DFT results

## Ge1 Mg1 O4 Sn2 (Pm)
DFT (LDA) results
heat of formation: -1.8 eV atom⁻¹

## Mo2 O7 S1 V1 W1 (Cm)
DFT-r2SCAN results
remark: doubtful: it includes the strain energy of another functional's geometry
heat of formation: -1.9 eV atom⁻¹